DFT results

ordered PdTe₀.₇₅S₁.₂₅ in #146 | MACE-MPA-0 (machine-learned potential) (remark: doubtful: the cell and its end members may not have kept one structure) | excess enthalpy over a mechanical mixture of Pa3̄ PdTe₂ and Pa3̄ PdS₂ 35.33 meV/atom